Q: What does HSE06 give for AgSb5S8 (space group P-1)?
A: The computed minimum vertical gap between the valence and conduction bands is 1.46 eV and the computed energy gap including spin-orbit interaction is 1.40 eV.